With HSE06 ΔSCF on r2SCAN+rVV10 geometries, we obtain for a surface Zr atom (bonded to 6 O, and to N of the adsorbate; 0.9 Å below the adsorbate-free surface's top heavy atom; one of 3 alike) beside reacted Zr(NMe2)4 (split into C6H18N3Zr (on O and Zr) and C2H6N (on Zr)) on clean monoclinic ZrO2(-111) slab (adsorbate coverage of 0.75 per nm²) (remark: its lab check passed, but had no case like this; other products may be lower; less sure for a transition metal in a compound) a Zr 3d5/2 core-level shift with respect to the substrate line of -0.16 eV.